Calculated properties

transition-state theory on ωB97M-V//r²SCAN+rVV10 predicts that the reaction O-H* + Ru(EtCp)2 → O-Ru(EtCp)* + EtCpH (Ru(EtCp)2 = bis(ethylcyclopentadienyl)ruthenium) at a full inhibitor layer of bis(dimethylamino)dimethylsilane (bound by SiMe2(NMe2)2 + H* → SiC4H12N* + C2H7N; 3.1 per nm²), less one molecule per cell, on amorphous Ta2O5 with 4.7 OH/nm² (lateral cell area 1.27 nm², under 10 Pa of gas) (remark: not checked against measurements; no saddle was found; one patch of a glass that a learned potential made; the products lie above the transition state; the slab has a lower form; with estimated vibrations) has a decadic logarithm of the reaction probability per incident molecule at 250 °C of -18.5.